At the DFT-PBEsol level, neutral antisite osmium on the iodine sublattice (site 4 of 5) in La₆OsI₁₀ (lanthanum osmium iodide) (P-1, no. 2) (34-atom supercell, referenced to the pure elements) shows an energy of formation of 5.26 eV.

At the PET-OMAD-S (machine-learned potential) level, Cd substituting for In (site 2 of 2) in In3GaAs2Sb2 (Amm2) (1 in 12) shows an energy of substitution of 0.49 eV.

According to rVV10, an ultrathin sheet of ordered WS₁.₄Se₀.₆ (Cm, no. 8) (layer count 2) (remark: doubtful) has an ionisation energy of 5.16 eV.

According to r²SCAN+D3(BJ), a sheet of tetragonal BiOBr (P4/nmm) (2 layers) has a computed minimum direct band gap of 3.039 eV. In experiments on bulk BiOBr (P4/nmm), the smallest direct gap is 3.0 eV (293 K, optical absorption).